Crystal; Case; Method; Remark; Free surface segregation energy E_seg (bulk Ru substitutional reference, most stable site on either fracture surface, exothermic negative) [eV]
F at the Σ7 (0001) twist grain boundary in hcp Ru; one solute atom per 1.33 nm²; r2SCAN; not checked against measurements; -5.04